Computed values

Ru(0001), with a full layer of H in fcc hollows, F atom (in HF, which has no bond to the surface; bonded to H) of reacted atomic F (turned into HF (with H from the slab, with no bond to the surface)), coverage 0.99 per nm² by r2SCAN+rVV10 (remark: other products may be lower) -> bonded F–H distance 0.94 Å, vertical position with respect to the top non-H surface atom prior to adsorption 3.1 Å